First-principles data

Calculations on the reaction CHCHCCHC* → CHCHCCH* + C* on Rh(100) with rev-vdW-DF2 yield a breaking C–C bond length in the transition state of 1.64 Å, a magnitude of the imaginary vibrational wavenumber at the saddle point, slab kept rigid of 136 cm^-1, a net Bader charge of the adsorbate at the transition state of -0.93 e and a ΔE_ZPE‡ for the forward reaction of -0.12 eV.
Calculations on the reaction CHCHCHCCH* → CHCHCH* + CHC* on Al-terminated NiAl(100) with rev-vdW-DF2 yield a breaking C–C bond length in the transition state of 2.21 Å, a magnitude of the imaginary vibrational wavenumber at the saddle point, slab kept rigid of 302 cm^-1, a net Bader charge of the adsorbate at the transition state of -4.01 e and a ΔE_ZPE‡ for the forward reaction of -0.07 eV.
Calculations on the reaction C6H6* → CHCHCHCHCHCH* on Ir(100) with rev-vdW-DF2 yield a breaking C–C bond length in the transition state of 2.09 Å, a magnitude of the imaginary vibrational wavenumber at the saddle point, slab kept rigid of 414 cm^-1, a net Bader charge of the adsorbate at the transition state of -0.30 e and a ΔE_ZPE‡ for the forward reaction of -0.08 eV.